{"formula": "tetragonal PrOI(001)/tetragonal Pb2ZrTiO6(110) [perovskite (100)] heterojunction", "xc": "r²SCAN+rVV10 with HSE06 band edges", "remark": "4f levels left out", "hole barrier from the film into the substrate [eV]": -1.56}
{"formula": "I41/amd CaCrO4(110) on 4H SiC(10-10)", "xc": "r²SCAN+rVV10 with HSE06 band edges", "hole barrier from the film into the substrate [eV]": -2.11, "electron barrier from the substrate into the film [eV]": -1.70}
{"formula": "cubic GaN(110)/cubic La2Hf2O7(110) heterojunction", "xc": "r²SCAN+rVV10 with HSE06 band edges", "hole barrier from the film into the substrate [eV]": 0.838, "electron barrier from the substrate into the film [eV]": -2.06}
{"formula": "cubic KZnF3(100)/cubic SiGe(110) heterojunction, lattice match 2", "xc": "r²SCAN+rVV10 with HSE06 band edges", "hole barrier from the film into the substrate [eV]": -3.54, "electron barrier from the substrate into the film [eV]": 1.83}
{"formula": "Pm-3m BaSnO3(110) on P21/c SrBiO3(010)", "xc": "r²SCAN+rVV10 with HSE06 band edges", "hole barrier from the film into the substrate [eV]": -1.76, "electron barrier from the substrate into the film [eV]": -0.262}
{"formula": "Fm-3m KF(100) on P42/mbc SeO2(100)", "xc": "r²SCAN+rVV10 with HSE06 band edges", "hole barrier from the film into the substrate [eV]": 1.42, "electron barrier from the substrate into the film [eV]": 4.81}
{"formula": "Cmc21 Si2N2O(100) on P4/mmm Ca3BN3(110), fit 2", "xc": "r²SCAN+rVV10 with HSE06 band edges", "hole barrier from the film into the substrate [eV]": -2.99, "electron barrier from the substrate into the film [eV]": 2.37}
{"formula": "rhombohedral LaAlO3(10-14)/C-type Gd2O3(110) heterojunction", "xc": "r²SCAN+rVV10 with HSE06 band edges", "remark": "4f levels left out", "hole barrier from the film into the substrate [eV]": 0.161, "electron barrier from the substrate into the film [eV]": 0.0130}
{"formula": "SiO2(100) [P4_12_12]/orthorhombic P2O5(100) heterojunction", "xc": "r²SCAN+rVV10 with HSE06 band edges", "hole barrier from the film into the substrate [eV]": -2.41, "electron barrier from the substrate into the film [eV]": -2.46}
{"formula": "I4mm BaSrTi2O6(110) [perovskite (100)] on I41/a SrMoO4(001)", "xc": "r²SCAN+rVV10 with HSE06 band edges", "hole barrier from the film into the substrate [eV]": 1.86, "electron barrier from the substrate into the film [eV]": -0.0200}
{"formula": "cubic KZnF3(110)/cubic Y2Ti2O7(110) heterojunction", "xc": "r²SCAN+rVV10 with HSE06 band edges", "hole barrier from the film into the substrate [eV]": -1.69, "electron barrier from the substrate into the film [eV]": 0.188}
{"formula": "cubic KCl(110)/cubic ScNiBi(110) heterojunction, lattice match 2", "xc": "r²SCAN+rVV10 with HSE06 band edges", "hole barrier from the film into the substrate [eV]": -5.92, "electron barrier from the substrate into the film [eV]": 0.468}